Within r²SCAN, the (010) face of MnFe5Co2 [Cmm2] (5.9 Å film) (remark: doubtful: the cell isn't fully relaxed) is found to have an E_surf of 2.35 J m⁻².

Within rMS-RPBEl, the (010) face of Ba2SrWO6 [C2/m] (12.0 Å film) (remark: doubtful: it includes the strain energy of another functional's geometry) is found to have an E_surf of 0.68 J m⁻².

Within HSE06, the (001) face of Ta5Nb6Pd [Immm] (13.7 Å film) (remark: doubtful: it includes the strain energy of another functional's geometry) is found to have an E_surf of 2.76 J m⁻².

Within PET-OMat-S (machine-learned potential), the (110) face of Co3Ga2Al [P4/mmm] (4.0 Å film) is found to have an E_surf of 1.64 J m⁻².

Within HSE06, the (110) surface of W4Mo3 [C2/m] (4.3 Å film) (remark: doubtful: it includes the strain energy of another functional's geometry) is found to have an E_surf of 3.65 J m⁻².

Within mBEEF, the (110) surface of Ta2CN [Cmc21] (8.2 Å film) (remark: doubtful: it includes the strain energy of another functional's geometry) is found to have an E_surf of 2.65 J m⁻².

The (11-20) face of Mo2CrRuN4 [P3m1] (7.0 Å film) was studied in PBEsol, where its E_surf equals 2.29 J m⁻².

The (11-20) surface of Ca2LaAg2Ge2 [R-3m] (4.6 Å film) was studied in r²SCAN, where its E_surf equals 0.74 J m⁻².